In3AlP4 in Pm by PET-MAD-S 1.6 (machine-learned potential) => lowest zone-center optical phonon frequency (negative if imaginary) 54.56 cm-1